First-principles data

Formula & Space group & Case & Functional & Result \\
\hline
rock-salt tin monophosphide(100) surface & Fm$\bar{3}$m, #225 & terminated by SnP over SnP & r2SCAN & Sn surface-atom displacement along the outward normal, referenced to the slab center -0.07 angstrom; P surface-atom displacement along the outward normal, referenced to the slab center 0.08 angstrom \\
monoclinic ZrCu$_2$Na$_2$S$_4$(010) surface & C2/m, #12 & terminated by ZrCu2Na2S4 over ZrCu2Na2S4 & r2SCAN & Na surface-atom displacement along the outward normal, referenced to the slab center 0.67 angstrom; Cu surface-atom displacement along the outward normal, referenced to the slab center -0.27 angstrom; Zr surface-atom displacement along the outward normal, referenced to the slab center -0.35 angstrom \\
MgScRhO4 & Imma & (110) surface, ending in half a plane of Mg over 2 O & r2SCAN & Mg surface-atom displacement along the outward normal, referenced to the slab center -0.96 angstrom \\
monoclinic Ta$_2$K$_3$S$_{11}$(001) surface & C2/c, #15 & terminated by KS (out of KS$_2$) over S (out of KS$_2$), K, 2 S, KS, Ta$_2$S$_2$, 2 S, 4 S, 2 S, Ta$_2$S$_2$, KS, 2 S, K, KS$_2$, KS$_2$ and K & r²SCAN+rVV10 & S surface-atom displacement along the outward normal, referenced to the slab center -0.05 angstrom; K surface-atom displacement along the outward normal, referenced to the slab center -0.89 angstrom \\
boron carbide (B$_{13}$C$_2$) & - & (0001) slab, terminated by 3 B over C & r2SCAN & B surface-atom displacement along the outward normal, referenced to the slab center -0.27 angstrom \\
hexagonal Y$_5$Ge$_3$O(11$\bar{2}$2) surface & P6$_3$/mcm, #193 & terminated by Y$_2$Ge over 2 Ge & r2SCAN & Y surface-atom displacement along the outward normal, referenced to the slab center -0.44 angstrom; Ge surface-atom displacement along the outward normal, referenced to the slab center -0.30 angstrom \\
La2PS & P4/mmm & (100) surface, ending in half a plane of LaP over LaS & r²SCAN+rVV10 & La surface-atom displacement along the outward normal, referenced to the slab center -0.24 angstrom; P surface-atom displacement along the outward normal, referenced to the slab center -0.07 angstrom \\
orthorhombic TiTe$_5$(010) surface & Cmcm, #63 & terminated by 2 Te over Te & r²SCAN+rVV10 & Te surface-atom displacement along the outward normal, referenced to the slab center 0.01 angstrom \\
Sc2NiSi2 & C2/m & (20-1) surface, ending in Sc over ScSi & r2SCAN & Sc surface-atom displacement along the outward normal, referenced to the slab center -0.16 angstrom \\
orthorhombic VBaOF$_4$(100) surface & Fdd2, #43 & terminated by OF (out of OF$_3$) over 2 F (out of OF$_3$) and Ba$_2$V$_2$F$_2$ & r²SCAN+U & O surface-atom displacement along the outward normal, referenced to the slab center -0.10 angstrom; F surface-atom displacement along the outward normal, referenced to the slab center -0.19 angstrom \\
tetragonal CuZrSiAs(100) surface & P4/nmm, #129 & terminated by CuZrSiAs over CuZrSiAs & r2SCAN & Si surface-atom displacement along the outward normal, referenced to the slab center -0.12 angstrom; As surface-atom displacement along the outward normal, referenced to the slab center 0.22 angstrom; Zr surface-atom displacement along the outward normal, referenced to the slab center -0.21 angstrom; Cu surface-atom displacement along the outward normal, referenced to the slab center -0.17 angstrom \\
tetragonal In$_3$Co(111) surface & P4$_2$/mnm, #136 & terminated by a half-occupied layer of In over In & r2SCAN & In surface-atom displacement along the outward normal, referenced to the slab center 0.03 angstrom \\
orthorhombic AlZr$_3$C(011) surface & Cmcm, #63 & terminated by Zr over Zr, Zr and Al$_2$C$_2$ & r2SCAN & Zr surface-atom displacement along the outward normal, referenced to the slab center -0.22 angstrom \\
verbeekite (palladium diselenide) & - & (001) slab, terminated by Se over Pd & r2SCAN & Se surface-atom displacement along the outward normal, referenced to the slab center 0.12 angstrom \\
orthorhombic AuLiS(010) surface & Fddd, #70 & terminated by S over a half-occupied layer of Li and 2 Au & r2SCAN & S surface-atom displacement along the outward normal, referenced to the slab center -0.02 angstrom \\
orthorhombic NiMgSc(001) surface & Cmcm, #63 & terminated by NiMgSc over NiMgSc & r2SCAN & Sc surface-atom displacement along the outward normal, referenced to the slab center -0.05 angstrom; Mg surface-atom displacement along the outward normal, referenced to the slab center 0.07 angstrom; Ni surface-atom displacement along the outward normal, referenced to the slab center 0.02 angstrom \\